r2SCAN+rVV10 gives Cd3ZnTe4 (space group P-43m) a ΔE_hull of 8 meV atom⁻¹, an E_coh per atom of 2.47 eV/atom, a volumetric mass density of 5.77 g/cc and a heat of formation with spin-orbit effects included of -0.505 eV/atom. DFT-r2SCAN predicts that CoRh3 (space group P63/mmc) has a Co local moment of 2.28 μ_B and a Rh local moment of 0.59 μ_B. r2SCAN+U gives MoSn₂Sr₃O₉ (space group C2/m) a Curie–Weiss temperature of -11 K. r2SCAN+rVV10 shifted to the HSE06 gap gives YSb3Se6 (space group P21/m) a refractive index at 589 nm for light polarized at 16° to a of 3.93, a 589 nm refractive index for polarization 27° off the c-axis of 4.15 and a refractive index at 589 nm for light polarized along b of 4.20. GW (G0W0@r2SCAN) gives Al₂Ag₂SeS₃ (space group C2) a calculated E_g (direct) of 3.21 eV, a Z(VBM) of 0.78, a Z(CBM) of 0.81, a bandgap calculated with spin–orbit coupling (SOC) of 3.20 eV and a calculated lowest direct bandgap including spin-orbit interaction of 3.20 eV. r2SCAN+U+rVV10 gives CoMn2O6 (space group C2/m) a stiffness coefficient c44 of 72.3 GPa, a stiffness coefficient c55 of 89.9 GPa, a stiffness coefficient c66 of 72.9 GPa, a stiffness coefficient c15 of 68.8 GPa, a stiffness coefficient c25 of 27.1 GPa and a stiffness coefficient c35 of 84.6 GPa. r2SCAN+rVV10 gives UTl₂GeS₄ (space group P2/m) a Tl 6s orbital occupancy per atom of 1.9, a Tl 6s-band center vs. VBM (occupied states) of -5.16 eV, a Tl 6p orbital occupancy per atom of 0.9, a U 6d orbital occupancy per atom of 2.4, a U 5f orbital occupancy per atom of 2.9 and a U 5f-band center vs. VBM (occupied states) of -1.03 eV. DFT-r2SCAN gives Co₂TmGe₂ (space group I4/mmm) an average volume of thulium atoms by Bader partitioning of 15.0 Å^3, an average volume of cobalt atoms by Bader partitioning of 13.3 Å^3 and an average volume of germanium atoms by Bader partitioning of 17.4 Å^3. DFT-r2SCAN gives TiNi14Sb (space group P4/mmm) a heat of formation of -0.1 eV/atom. DFT-r2SCAN gives PdNi₆Ca₃B₂ (space group R3̄m) an avg. Bader charge (Ca) of 1.30 e, an avg. Bader charge (Ni) of -0.38 e, an avg. Bader charge (Pd) of -1.03 e and an avg. Bader charge (B) of -0.31 e. r2SCAN+rVV10 gives Ba₂(H₂PO₃)₂(C₂O₄) (space group C2/c) a shortest H–O distance of 1.01 Å, a shortest C–O distance of 1.25 Å, a shortest H–P distance of 1.40 Å, a shortest P–O distance of 1.51 Å and a shortest Ba–O distance of 2.69 Å. DFT-HSE06 gives MgMn₅CrP₆O₂₄ (space group P1) a calculated E_g (direct) of 3.07 eV.